Computed values

Crystal  Space group  Method  Bulk elastic modulus [GPa]
LaAg4In8  C2/m  GGA-PBEsol  69